Computed values

We ran r²SCAN on hexagonal Pd2Ge [P-62m] and found that its bulk resistivity at room temperature is 17 micro-ohm cm. We ran r²SCAN on K2YF5 (potassium yttrium fluoride) [Pnma] and found that its highest infrared-active longitudinal optical mode frequency is 465 1/cm. When RbCrCl3 [C2/c] (at 300 K) is calculated with r2SCAN+U+rVV10, the cutoff frequency for 50% of the phonon heat transport is 29 1/cm and the cutoff frequency for 90% of the phonon heat transport is 97 1/cm. When conduction electrons in Ge4SeS3 [Pm] is calculated with r2SCAN + SOC (remark: The undoped crystal's own electrons and holes change the coefficient by 10 μV/K or more up to 10¹⁸ per cm³ at 900 K, and the second set's often at heavier doping and lower temperature too. Those values hang on the gap, and on giving electrons and holes the same relaxation time. r2SCAN usually makes a gap too narrow. HSE06 gives these bands a gap of 1.05 eV), the Seebeck coefficient α for a doping density of 1e+18/cm³ at 300 K is -470 μV/K, the Seebeck coefficient α for a doping density of 1e+19/cm³ at 300 K is -273 μV/K, the Seebeck coefficient α for a doping density of 1e+20/cm³ at 300 K is -88 μV/K and the Seebeck coefficient α for a doping density of 1e+21/cm³ at 300 K is -38 μV/K.